Calculated properties

At the PET-OMat-S (machine-learned potential) level, MoNi3 (Pmmn) shows a shear modulus (VRH average) of 93.52 GPa, a Hill Young's modulus EH of 246.6 GPa, an isotropic Poisson ratio (VRH) of 0.318, a longitudinal sound velocity vl (polycrystalline) of 6.055 km/s, a shear sound speed (polycrystalline) of 3.126 km/s and a ΘD (elastic) of 457.7 K. According to r²SCAN+D3(BJ), ZrSnS2Se2 (Cm) has an atomic volume of 24.7 Å3/atom. At the DFT-r2SCAN level, Mo4IrRhCo2 (P4/mmm) shows an elastic constant C33 of 480.7 GPa, an elastic constant C44 of 183.6 GPa, an isotropic Poisson ratio (VRH) of 0.285, a longitudinal sound velocity vl (polycrystalline) of 6.347 km/s, a shear sound speed (polycrystalline) of 3.482 km/s and a ΘD (elastic) of 483.0 K. According to DFT-PBEsol, InGa2Se4 (P-42m) has an E_f of -0.44 eV/atom.